First-principles data

Compound; Symmetry; Case; Theory; Remark; Result
NaLiPo; No. 129; -; AM05; -; "calculated maximum gap around the Fermi energy 1.217 eV; calculated HOMO-LUMO gap 1.217 eV"
ScIn3S6; No. 146; -; DFT-HSE06; -; "calculated maximum gap around the Fermi energy 2.343 eV; calculated HOMO-LUMO gap 2.343 eV"
CdZnS2; Pmn21; (100) surface, 3.9 Å film; DFT-HSE06; -; calculated Eg^dir 3.692 eV
BeZn2TeSe2; No. 8; -; DFT-r2SCAN; -; bulk modulus B0 63 GPa
Ba3Ca3As2P4; No. 189; neutral As self-interstitial (As_i), vs. pure elements, 36 atoms/cell; PBEsol+D3(BJ); doubtful: it includes the strain energy of another functional's geometry; energy of formation 0.46 eV
Hf2PbC; P63/mmc; -; rev-vdW-DF2; doubtful: it includes the strain energy of another functional's geometry; E_f -0.68 eV per atom
Pb4Sn4Se2SbTe5; No. 8; close dopant pair; DFT-PBEsol; -; calculated HOMO-LUMO gap 0.000 eV
Ga2SbBi; No. 115; neutral Sb on the Bi site (Sb_Bi), supercell of 32 atoms; DFT-r2SCAN; -; "average outward displacement of the defect's nearest neighbors -0.059 Å; largest displacement of a host atom 0.060 Å"